CSc2 (Fd-3m) was studied in HSE06 hybrid DFT (remark: doubtful: it includes the strain energy of another functional's geometry), where its ΔHf equals -0.62 eV/atom.